Simulation summary

Task: estimate the r²SCAN result for C on B's site in h-BN (P63/mmc) (at the measured lattice, charge +1) (remark: such values missed their lab check).
Answer: initial-state N 1s binding-energy shift from the perfect crystal (mean over 3 atoms 1.4 Å from the defect's centre) 2.78 eV, initial-state N 1s binding-energy shift from the perfect crystal (mean over 3 atoms 2.9 Å from the defect's centre) 1.13 eV and initial-state N 1s binding-energy shift from the perfect crystal (mean over 2 atoms 3.3 Å from the defect's centre) 0.57 eV

Task: estimate the r²SCAN result for C on N's site next to a vacancy of N in β-Si3N4 (P63/m) (charge 0, on the N site with 3 Si at 1.73 Å and the N site with 3 Si at 1.73 to 1.74 Å) (remark: such values missed their lab check).
Answer: initial-state N 1s binding-energy shift from the perfect crystal (mean over 2 atoms 2.6 Å from the defect's centre, the lower in value of 2 sorts there) 0.03 eV, initial-state N 1s binding-energy shift from the perfect crystal (mean over 2 atoms 2.6 Å from the defect's centre, the higher in value of 2 sorts there) 0.33 eV, initial-state N 1s binding-energy shift from the perfect crystal (mean over 2 atoms 3.2 Å from the defect's centre) 0.20 eV, initial-state N 1s binding-energy shift from the perfect crystal (mean over 2 atoms 3.6 Å from the defect's centre, the lower in value of 2 sorts there) -0.18 eV, initial-state N 1s binding-energy shift from the perfect crystal (one atom 3.6 Å from the defect's centre, the higher in value of 2 sorts there) 0.27 eV and initial-state N 1s binding-energy shift from the perfect crystal (one atom 3.7 Å from the defect's centre) -0.05 eV

Q: What does r²SCAN give for a pair made of a nitrogen self-interstitial and a nitrogen self-interstitial in GaN (q = +2) (remark: such values missed their lab check)?
A: The initial-state N 1s binding-energy shift from the perfect crystal (one atom 3.9 Å from the defect's centre) is 0.97 eV.

Q: What does r²SCAN give for a pair made of boron incorporated on the aluminum sublattice and a nitrogen vacancy in AlN (q = -1) (remark: such values missed their lab check)?
A: The initial-state N 1s binding-energy shift from the perfect crystal (one atom 3.6 Å from the defect's centre, the lower in value of 2 sorts there) is -0.52 eV, the initial-state N 1s binding-energy shift from the perfect crystal (one atom 3.6 Å from the defect's centre, the higher in value of 2 sorts there) is -0.34 eV, the initial-state N 1s binding-energy shift from the perfect crystal (one atom 4.7 Å from the defect's centre) is -0.53 eV and the initial-state N 1s binding-energy shift from the perfect crystal (one atom 5.5 Å from the defect's centre) is -0.55 eV.

Q: What does r²SCAN give for a pair made of boron incorporated on the silicon sublattice and fluorine incorporated on the oxygen sublattice in sinoite (Si2N2O) (q = 0) (remark: such values missed their lab check)?
A: The initial-state N 1s binding-energy shift from the perfect crystal (one atom 3.8 Å from the defect's centre, the higher in value of 2 sorts there) is 0.08 eV and the initial-state O 1s binding-energy shift from the perfect crystal (one atom 4.2 Å from the defect's centre) is -0.12 eV.